Calculated properties

At the DFT-r2SCAN level, NaAgAl2S4 (space group I-4) (+2% biaxial strain in the (001) plane, other dimensions held) shows an energy relative to the unstrained cell of 6.757 meV/atom and a mean in-plane stress, positive in tension of 2.353 GPa.
According to BEEF-vdW, anatase HfO2 (space group I41/amd) (+1% uniaxial strain along [001]) has an energy relative to the unstrained cell of 0.535 meV/atom and a uniaxial stress, positive in tension of 1.356 GPa.